{"formula": "Fd-3m Si_(1−x)As_x with x = 1.56% (7.7×10²⁰ substitutional As atoms per cm³)", "case": "periodic dopants in charge state q = 0, undoped lattice parameters from r2SCAN, w/o SOC", "xc": "DFT (r2SCAN)", "remark": "not checked against measurements", "ratio of free-electron concentration to dopant concentration": 1}
{"formula": "Ga-substituted wurtzite AlN (83.3% cation-site substitution)", "case": "relaxed lattice parameters and positions (zero stress), one Ga₄₀Al₈N₄₈ SQS, no configurational averaging", "xc": "DFT-LDA", "ε⊥(0) relative to c at fixed strain": 9.41, "clamped static relative permittivity along the c axis": 10.42}
{"formula": "low-density non-crystalline InGaZnO₄ (mass density 5.53 g/cm³)", "case": "Ga atom (bonded to 4 O; 2.79 Å from the defect) at interstitial H (charge -1; as H on metal; nearest metals Zn at 1.8 Å, In at 1.9 Å, Zn at 2.5 Å, Ga at 2.8 Å and In at 3.1 Å)", "xc": "LAK on r2SCAN geometries", "remark": "such values missed their lab check; a learned potential made the glass; usually not the lowest form at this charge", "gallium-71 quadrupolar coupling C_Q [MHz]": -14.4}
{"formula": "R3m InGaZnO₄ with 6.25% of the O atoms replaced by H (3.1×10²¹ cm⁻³)", "case": "crystal with Ga and Zn in separate layers, periodic array of neutral dopants, site beside 1 Ga and 3 Zn, at the undoped r2SCAN lattice, no spin-orbit coupling", "xc": "TASK on r2SCAN geometries", "remark": "not checked against measurements", "height of the Fermi level above the conduction band bottom in the undoped crystal with the same free-electron density and a uniform neutralising background [eV]": 1.933}